{"compound": "NbCoAl5", "space_group": "P4/mmm", "system": "neutral Al vacancy (12-fold site), 28-atom cell", "method": "DFT (PBEsol)", "near-Fermi-level density of states (DOS, window half-width ≈ 0.4 eV) [states/eV per atom]": 0.435}